{"formula": "VZr3N4", "sg": "Pm-3m, no. 221", "xc": "DFT (LDA)", "remark": "not the ground state; doubtful: it includes the strain energy of another functional's geometry", "energy of mixing from ZrN and VN in the Fm-3m structure [meV/atom]": 110.1}